## cubic Ga1 Ni2 O4 in Fd3̄m
r2SCAN+Gutzwiller results
mass enhancement in the Gutzwiller approximation: 1.49